{"formula": "hexagonal Sc5Ir3", "sg": "#193", "case": "neutral interstitial O atom (O_i), 32-atom cell", "xc": "r2SCAN+D3(BJ)", "density of states within about 0.4 eV of the Fermi level [states/eV per atom]": 0.698}
{"formula": "Sr2MgGa7", "sg": "P-4m2", "case": "neutral Ga vacancy (site 4 of 5), 30-atom cell, from the pure elements", "xc": "r2SCAN meta-GGA", "formation energy [eV]": 1.28}
{"formula": "Hf2Se", "case": "film, in (0001) orientation,, about 12 Å thick", "xc": "MS1", "work function [eV]": 4.11}
{"formula": "monoclinic Ta2WMo2Si3", "sg": "#15", "xc": "HSE06 hybrid DFT", "density of states within about 0.4 eV of the Fermi level [states/eV per atom]": 0.366}
{"formula": "monoclinic HfTiSnSe6", "sg": "#8", "xc": "rev-vdW-DF2", "volume [Å³ per atom]": 24.6}
{"formula": "rhombohedral IrRu3O8", "sg": "#148", "xc": "PBEsol+DMFT", "largest lasting moment of a d shell in the paramagnet [μB]": 0.466, "largest instantaneous moment of a d shell [μB]": 1.647, "mass enhancement of the quasiparticles": 1.408}
{"formula": "orthorhombic MgZnGa2Al2O8", "sg": "#44", "xc": "vdW-DF-cx", "volume [Å³ per atom]": 10.2}
{"formula": "CsK2CdF5", "sg": "Immm", "case": "(100) surface, 8.7 Å film", "xc": "HSEsol", "remark": "doubtful: it includes the strain energy of another functional's geometry", "surface energy [J/m²]": 0.28}